Calculated properties

Q: What does r2SCAN+rVV10 with HSE06 band edges give for C_i in 3R-MoS2 in R3m, No. 160 (remark: a lower state may be missing; a further charge may be stable)?
A: The single stable charge state of the dopant is 0.00 e.

Q: What does LAK + Boltzmann transport with a constant mean free path give for BaPtAs2 in Cmcm, No. 63 (relaxed using the r2SCAN functional, c the shortest axis and b the longest) (remark: not checked against measurements)?
A: The three-axis average of the transverse orbital MR at a field-mean free path product of 100 T nm is 2.5 %, the three-axis average of the transverse orbital MR at a field-mean free path product of 1000 T nm is 63 %, the longitudinal orbital MR (three-axis average, field × mean free path = 100 T nm) is 1.4 % and the longitudinal orbital MR (three-axis average, field × mean free path = 1000 T nm) is 26 %.

Q: What does r2SCAN+rVV10 give for Sn(NEtMe)4 adsorbed on hydroxylated α-Al2O3(0001), with 15.3 bridging OH per nm² (molecular adsorption, coverage 0.73 nm⁻²) (remark: not checked against measurements)?
A: The adsorbate binding energy Eb (more negative = stronger binding) is -1.11 eV.

Task: estimate the r2SCAN+rVV10 result for the reaction MoO2Cl2 → MoO2Cl* + Cl* (dissociative adsorption) on W(110), with half a layer of O in threefold hollows (2×1) (1.13 nm² cell) (remark: other bonds change too).
Answer: zero-point energy correction to the reaction energy from the separated reactants to the product 0.01 eV

Task: estimate the r2SCAN-D4/SMD//B3LYP-D4 result for the aqueous oxidation of the Si-Si bond of Si(SiH3)2(OH)-SiH3 (a cluster model of silicon) by H2O2 (2 further explicit waters, etchant at 1 mol/L, an alternative to the lowest path found, one-step oxidation) (remark: this method missed its lab check).
Answer: largest free energy barrier at 25 °C measured from the reactants or any preceding minimum 69.2 kJ/mol

Q: What does HSE06-D3(BJ)//r2SCAN+rVV10 give for the reaction triazole → C2H2N3* + H* (by N-H scission; triazole = 1,2,4-triazole) on amorphous HfO2 surface bearing 6.7 OH groups per nm² (A = 1.19 nm² per cell) (remark: not checked against measurements; one patch of a glass that a learned potential made)?
A: The adsorbed-product state energy with respect to the isolated reactants is -1.18 eV.

Q: What does ωB97M-V//r2SCAN+rVV10 give for MoO2Cl2 adsorbed on Si0.5Ge0.5(100)-(2×1), with one H on each dimer atom (coverage 0.82 per nm², reacted: split into MoOHCl2 (with H from the surface, on Ge) and O (on Si), 1 Mo-O bond opened) (remark: not checked against measurements; one random arrangement of the alloy; other products may be lower)?
A: The energy of reactive adsorption from the gas phase, negative for exothermic adsorption is -1.57 eV.

Q: What does r2SCAN on HSE06 geometries give for the V_O-H_i associate in Si2N2O in Cmc21, No. 36 (charge -2, spin 1/2, about C1 symmetry, nucleus: O with 2 Si at 1.62 to 1.64 Å, 3.73 Å from the atom with the most spin)?
A: The quadrupolar coupling constant χ of oxygen-17 is -4.72 MHz and the atomic spin population (Voronoi partitioning) is 0.025 electrons.

Task: estimate the ωB97M-V//ωB97X-D3(BJ) result for the electron-attachment-induced cleavage of vapor-phase BFCl2 into neutral BFCl and the atomic chlorine anion (remark: not checked against measurements).
Answer: 0 K thermochemical limit for the reaction 1.66 eV

Q: What does HSE06//r2SCAN+rVV10 give for the reaction Br(g) → Br(surface) on Br/Ge(100), coverage 12.5 Br nm⁻², adsorbed on the clean p(2×2) buckled-dimer reconstruction (surface area of 1.28 nm² per cell) (remark: r2SCAN+rVV10 missed its lab check on metals; a rebuilt layer, which a real surface needn't reach)?
A: The average reaction energy from zero to this coverage is -2.37 eV.

Task: estimate the HSE06 on r2SCAN geometries result for the F-43m phase of SiGe with P-for-Ge substitution at 6.25% of the Ge positions (doping level 1.5×10²¹ cm⁻³) (ordered alloy, periodic dopants in charge state q = 0, undoped lattice parameters from r2SCAN, w/o SOC) (remark: not checked against measurements).
Answer: folding-corrected band slope dE/dk at the Fermi surface relative to the undoped band's 0.99, Fermi-surface spectral weight of the unfolded band 94 %, P band character at EF 6.4 % and percentage contribution of the replaced atom to the undoped band at the Fermi level 3.3 %

Task: estimate the HSE06 on r2SCAN geometries result for an O atom (bonded to 3 Ga; 3.52 Å from the defect) at interstitial H (charge +1; as a hydroxyl; nearest metals Ga at 2.4 Å, Ga at 2.5 Å, Ga at 2.7 Å, Ga at 3.1 Å and Ga at 3.3 Å) in Ga2O3 in the amorphous phase (remark: such values missed their lab check; a learned potential made the glass; includes a lasting rearrangement of the glass).
Answer: ¹⁷O NMR quadrupolar coupling parameter C_Q 5.41 MHz

Task: estimate the rev-vdW-DF2 result for the reaction CH2C(CH2)NH2* → CH2C(CH)NH2* + H* on Mo/N-terminated β-Mo2N(001) (remark: not checked against measurements; the program warned about an electronic state).
Answer: energy of reaction with all species adsorbed separately -0.22 eV

Q: What does rev-vdW-DF2//r2SCAN+rVV10 give for the etch step *CuBr + *Br → CuBr2(g) (the Cu is an adatom, and takes Br from the terrace) on Cu(111) bearing 1.1 terrace Br per nm² (surface area of 0.88 nm² per cell) (remark: not checked against measurements; its electronic state is in doubt; the open-shell product is less sure)?
A: The energy change of reaction through to fully separated products is 2.90 eV and the energy of the desorbed gaseous product relative to its adsorbed state is 2.96 eV.

Q: What does ωB97M-V//PBE0-D3(BJ) give for the gas-phase reaction Ti(tBu)(OMe)3 → Ti(OMe)3 + tBu (remark: unsure, as CCSD(T) disagrees)?
A: The ΔH_diss(298 K) of the bond is 193.6 kJ/mol, the ΔG_rxn at 298 K and 1 bar is 125 kJ/mol, the ΔG_rxn at 500 K and 1 bar is 77 kJ/mol and the ΔG_rxn at 700 K and 1 bar is 30 kJ/mol.

Q: What does LAK on r2SCAN geometries give for a Zn atom (bonded to 5 O; to 4 O without the defect; 3.63 Å from the defect) at an O vacancy (charge +2; the missing O was bonded to 1 Ga and 3 Zn; nearest metals Zn at 2.0 Å, Zn at 2.5 Å, Zn at 2.7 Å, Ga at 2.8 Å and Ga at 3.1 Å) in amorphous oxide with a metal composition of In:Ga:Zn = 1:3:6 (remark: such values missed their lab check; a learned potential made the glass; includes a lasting rearrangement of the glass)?
A: The electric quadrupole interaction constant C_Q(⁶⁷Zn) is 23.4 MHz.

Q: What does RPBE give for Ag on the Si site at the (110) twin boundary in MnP-type NiSi (solute coverage 1.47 atoms/nm²) (remark: not checked against measurements)?
A: The segregation energy from the same sort of site in bulk NiSi (negative if bound) at the most stable site is -0.49 eV.

Q: What does ωB97M-V/SMD//B3LYP-D4 with 12 explicit outer waters give for the reaction of [Co(H2O)6]²⁺ with C3H4N2 in water to give [Co(C3H4N2)(H2O)5]²⁺ and H2O (ligand, in any protonation state: pyrazole) (remark: this method missed its lab check; the method's mean absolute error on like measurements is 1.8 log units)?
A: The binding constant expressed as log10 K at 25 °C is 3.6 and the ΔG°_rxn(25 °C) is -20.8 kJ/mol.

Q: What does ωB97X-D3(BJ) give for the transition state of the gas-phase oxidative addition Ir(EtCp) + CH3OH → IrH(CH3O)(EtCp) (S = 0 pathway)?
A: The imaginary frequency magnitude is 1105 cm-1 and the Hirshfeld partial charge summed over the first reactant's atoms is 0.01 e.

Q: What does r2SCAN+rVV10 give for the ligand transfer F* + Si(CH3)4 → CH3* + SiF(CH3)3, which hands CH3 to a top Al atom (originally bonded to 5 F) on (11-20) surface of α-AlF3 (surface area of 1.39 nm² per cell)?
A: The r(C-Al) at the TS, bond formed is 2.03 Å, the r(Si-F) at the TS, bond formed is 2.08 Å, the Si-C separation at the saddle point (bond broken in the reaction) is 2.40 Å, the F-Al separation at the saddle point (bond broken in the reaction) is 1.75 Å and the lower bound on the imaginary frequency of the transition state is 217 cm-1.

Q: What does r2SCAN meta-GGA give for O_i defect in amorphous In-Ga-Zn oxide, cation ratio In:Ga:Zn = 1:2:1 (charge -2, as an oxide ion, with O bonded to Ga at 1.90 Å, In at 2.13 Å, In at 2.20 Å, In at 2.24 Å) (remark: a learned potential made the glass)?
A: The highest harmonic frequency from a partial Hessian of the defect atoms only is 568 cm-1 and the Bader partial charge on that oxygen is -1.32 e.

Task: estimate the optB88-vdW//rev-vdW-DF2 result for the reaction Ir(C2H4)2(acac)(g) + 7 HCOOH(g) → Ir(s) + 16 CO(g) + 29/2 H2(g) (acac: acetylacetonate) (remark: this method missed its lab check, putting depositions too far uphill).
Answer: reaction energy (electronic) 18.52 eV, reaction free energy at 200 °C with each gas at 1 bar 0.02 eV, reaction free energy at 300 °C with each gas at 1 bar -3.06 eV and reaction free energy at 400 °C with each gas at 1 bar -6.15 eV

Q: What does RPBE ΔSCF on r2SCAN+rVV10 geometries give for a C atom (in C4H9S; bonded to 2 H, C and S) of reacted BuSH (split into C4H9S (on Rh) and H (on Rh)) on adsorbate-free Rh(111) (coverage 1.01 × 10¹⁴ cm⁻²) (remark: not checked against measurements; other products may be lower)?
A: The core-level C 1s binding-energy shift (relative to C bonded to 2 H, C and S in gaseous BuSH, after adding the adsorbate-free surface's work function) is -1.43 eV.

Task: estimate the binary-encounter-Bethe (BEB) theory on Hartree-Fock orbitals with an ωB97M-V threshold result for gaseous HfH2F2 (name: difluorodihydridohafnium) (remark: not checked against measurements; Hartree-Fock's electronic state may differ from DFT's).
Answer: 12 eV total electron ionisation (EI) cross-section 0.0711 Å², 15 eV total electron ionisation (EI) cross-section 0.657 Å², 20 eV total electron ionisation (EI) cross-section 1.81 Å², 30 eV total electron ionisation (EI) cross-section 3.85 Å², 50 eV total electron ionisation (EI) cross-section 5.55 Å² and 70 eV total electron ionisation (EI) cross-section 6.16 Å²